Calculated properties

r²SCAN with HSE06 band edges run on La₄Bi₂O₉ (P1), nitrogen at the oxygen position, Wyckoff 1a (0.82, 0.83, 0.17), at the chemical potential limit that most favors the defect finished: ΔHf (EF = E_VBM + Eg/2) = 3.20 eV
r2SCAN run on MnAl(101) (Pmma), terminated by Al over Mn and Al finished: scalar surface stress ½ Tr f (positive if tensile) = 1.0 N/m
r2SCAN run on LaAlSi2 (P-3m1), neutral La vacancy, La-rich finished: energy of formation = 3.95 eV
r²SCAN+U run on CaFeₓMg₁₋ₓSi₂O₆ (x = 0.5) (C2/c), chemically disordered alloy finished: enthalpy of formation = -3.11 eV per atom
r2SCAN run on α-WB (I4₁/amd), neutral boron vacancy defect, B-rich limit finished: energy of formation = 0.33 eV
r2SCAN run on CdAl₄P₄Se(0001) (R3m), terminated by a half-occupied layer of Cd over P and, on the other side, terminated by a half-occupied layer of Cd over Se finished: mean surface excess energy per unit area = 1.02 J m⁻², directionally averaged mean tensile surface stress f = 0.9 N/m
r²SCAN+rVV10 run on C7H4AgNO2S2 (P21/c) finished: exfoliation energy normalised by in-plane area = 13.3 meV/Å², layer exfoliation energy (ΔE_exf) = 13 meV/atom, ionisation energy of the monolayer = 4.75 eV, χ (monolayer) = 2.92 eV
HSE06 run on BaSrAs2 (P-62m), (10-10) surface, ending in Ba over 2 As, from the bulk band edges finished: EA = 2.23 eV